[PBE] NiZnNI [#160]: formation enthalpy = 0.45 eV per atom
[PBE] TiNbVSi6 [P2]: formation enthalpy = -0.53 eV per atom
[rSCAN] TiMoCu₆ [#25] (remark: doubtful: it includes the strain energy of another functional's geometry): formation enthalpy = 0.10 eV per atom
[PBE+U] Cs₂Li₃FeO₄ [#72]: formation enthalpy = -1.86 eV per atom
[LDA] TiMo3Se8 [Imm2] (remark: doubtful: it includes the strain energy of another functional's geometry): formation enthalpy = -0.77 eV per atom
[rev-vdW-DF2] PbCr₂GeO₆ [#99]: formation enthalpy = -1.66 eV per atom
[PBEsol] LaLuO₃ [#156]: formation enthalpy = -3.44 eV per atom
[r2SCAN+rVV10] Mg5SSe3Te [Imm2]: formation enthalpy = -1.40 eV per atom